Computed values

At the transition-state theory on rev-vdW-DF2//r²SCAN+rVV10 level, the reaction AsH3(g) → AsH2* + H* (dissociative adsorption) at the two atoms of one dimer (bare Ge and bare Ge) on clean Si(001)-2×1, with its top three layers of Ge (2.36 nm² cell) (remark: r2SCAN+rVV10 missed its lab check on barriers) shows a log10 of the rate in s⁻¹ per unoccupied site for gas-phase reactant at 1 Torr crossing the barrier at 400 °C of 0.8, a log10 of the rate in s⁻¹ per unoccupied site for gas-phase reactant at 1 Torr crossing the barrier at 600 °C of 1.2, a log10 of the rate in s⁻¹ per unoccupied site for gas-phase reactant at 1 Torr crossing the barrier at 800 °C of 1.5, a log10 of the rate in s⁻¹ per unoccupied site for gas-phase reactant at 1 Torr crossing the barrier at 1000 °C of 1.8, a base-10 logarithm of the rate constant (s⁻¹) at 400 °C, with the adsorbed state as the initial state of 6.9 and a base-10 logarithm of the rate constant (s⁻¹) at 600 °C, with the adsorbed state as the initial state of 8.2. According to rev-vdW-DF2//r²SCAN+rVV10, NF3 on the 2×1 reconstructed Si(100) surface terminated by one Cl per dimer atom (coverage 0.85 per nm², reacted: split into N (on Si) and 3 × F (on Si), 3 F-N bonds opened) (remark: not checked against measurements; other products may be lower) has a reactive adsorption energy from the gas (negative if exothermic) of -8.93 eV.